Computed values

CdMg2SeS2 in P3m1 / the Bethe-Salpeter equation (on r²SCAN's bands) / E_b^BSE (lowest singlet exciton) 0.149 eV / energy offset ΔE of the lowest optically bright exciton from the lowest singlet state 4 meV / splitting between the lowest singlet and the first non-dark singlet 4 meV / total oscillator strength density of the lowest-lying bright exciton 0.15 per nm³ / polarization-maximized oscillator strength of the lowest bright excitonic transition 0.2 per nm³
NdSiS3 in P2_1/c / the Bethe-Salpeter equation (on r²SCAN's bands) / E_b^BSE (lowest singlet exciton) 0.339 eV / singlet–triplet energy gap ΔE_ST 76.3 meV / splitting between the lowest singlet and the first non-dark singlet 0.000 meV
RbScF4 in Cmcm / the Bethe-Salpeter equation (on r²SCAN's bands) / E_b^BSE (lowest singlet exciton) 2.901 eV / singlet–triplet energy gap ΔE_ST 193.5 meV / polarization-maximized oscillator strength of the lowest bright excitonic transition 0.3 per nm³ / total oscillator strength density of the lowest-lying bright exciton 0.11 per nm³ / splitting between the lowest singlet and the first non-dark singlet 0.000 meV / energy offset ΔE of the lowest optically bright exciton from the lowest singlet state 0.000 meV
beta-tantalum oxynitride in P2_1/c / the Bethe-Salpeter equation (on r²SCAN's bands) / E_b^BSE (lowest singlet exciton) 0.185 eV / energy offset ΔE of the lowest optically bright exciton from the lowest singlet state 36 meV / splitting between the lowest singlet and the first non-dark singlet 0.000 meV / total oscillator strength density of the lowest-lying bright exciton 0.17 per nm³ / polarization-maximized oscillator strength of the lowest bright excitonic transition 0.5 per nm³ / singlet–triplet energy gap ΔE_ST 23.9 meV